DFT results

demicheleite-(Cl) (BiSCl) (space group Pnma), at 6 GPa / PBE+D3 / directional harmonic mean hole mass ⟨1/m_h*⟩⁻¹ 0.501 mₑ